DFT results

Within DFT (PBE), the (110) face of B2 RuZr is found to have an E_surf of 2.08 J/m². The (001) face of PbPdHf (P4mm) was studied in r²SCAN+rVV10, where its E_surf equals 0.46 J/m².